First-principles data

| formula | symmetry | system | experimental value | functional | remark | electron effective mass [m_e] |
|---|---|---|---|---|---|---|
| ordered Sc0.8Ga0.2N | R-3m, no. 166 | - | - | r²SCAN | - | 0.34 |
| GeBiSbTe4 | - | sheet, +0.5% biaxial strain in its plane | - | revPBE | doubtful: the gap is so narrow that the bands may be inverted | 0.09 |
| K2NaScF6 | P4/mmm, no. 123 | - | - | LDA | doubtful | 4.15 |
| cubic BAs | - | - | - | WC | - | 0.29 |
| LuNaSSe | I4_1md, no. 109 | uniaxial strain ε = +1.5% along [110] | - | PBE | - | 0.38 |
| Ga4P2AsSb | I-4, no. 82 | (110) in-plane biaxial strain of +0.8% | - | PBEsol | - | 0.06 |
| Sr2ZrSnO6 | I4/m, no. 87 | - | - | PBE | - | 0.50 |
| SnZnO2 | P4mm, no. 99 | - | - | r2SCAN+rVV10 | - | 0.52 |
| CdPbO2 | - | 2D slab, in-plane εxx = εyy = +2% | - | MS2 | - | 0.63 |
| Ga5AlP3As3 | Cm, no. 8 | uniaxial strain ε = +2% along [100] | - | LDA | - | 0.08 |
| MgZnF4 | Cmmm | - | - | LDA | - | 0.49 |
| NaAlS2 | I41/amd | - | - | PBEsol | - | 0.55 |
| corundum-type In2O3 | - | ε_biax = +3% in the (0001) plane, all other strains zero | unstrained In2O3 (Ia-3): electron mass 0.3 m_e (density-of-states) | PBEsol | - | 0.12 |
| ZrGeO4 | P-4m2, no. 115 | - | - | r²SCAN | - | 0.29 |
| YSc2AlN4 | R-3m, no. 166 | - | - | r²SCAN | - | 0.29 |
| ordered Cd0.5Zn0.5S | Cm, no. 8 | - | - | PBEsol | - | 0.14 |
| ordered Na0.5Li0.5H | P4/mmm, no. 123 | (001) in-plane biaxial strain of +2% | - | PBE | - | 0.47 |
| InGaO3 | R3c, no. 161 | ε_biax = +2% in the (10-10) plane, all other strains zero | - | PBEsol | - | 0.16 |
| Zr2PtS3Se3 | - | 2D slab | - | PBE | doubtful | 0.42 |
| ordered Ge0.5Si2.5N4 | Pm, no. 6 | - | - | vdW-DF-C09 | - | 0.51 |
| Sr2GaTaO6 | I4/m, no. 87 | (001) in-plane biaxial strain of +0.5% | - | mBJ | - | 1.68 |
| ZrGeSi2O8 | C2/m, no. 12 | external pressure of 8 GPa | - | AM05 | - | 1.03 |
| Cs2PdF6 | Fm-3m, no. 225 | at the lattice parameters of Rb2PdF6 | - | PBEsol | - | 2.47 |
| Mo2S3Te | - | sheet, +1.5% biaxial strain in its plane | - | PBE | - | 0.44 |
| KCaCO3F | P-6m2, no. 187 | (0001) in-plane biaxial strain of -1% | - | PBE | - | 0.61 |
| Li4AgBr5 | R-3m | - | - | PBE | - | 0.43 |
| CrF2 | P21/c | - | - | PBEsol | - | 2.47 |
| LuNbO4 | P-4m2, no. 115 | - | - | PBEsol | doubtful | 0.58 |
| Sc4Se3Te3 | P2/m | - | - | rev-vdW-DF2 | doubtful | 0.47 |
| Zn3S2Se | P3m1, no. 156 | ε_biax = +2.4% in the (11-20) plane, all other strains zero | - | PBE | - | 0.13 |
| Rb2CsScF6 | I4/m, no. 87 | (110) in-plane biaxial strain of +2.4% | - | PBEsol | - | 0.51 |
| AlBN2 | Pmc21 | +3% uniaxial strain along [100], other dimensions held | - | PBEsol | doubtful | 0.68 |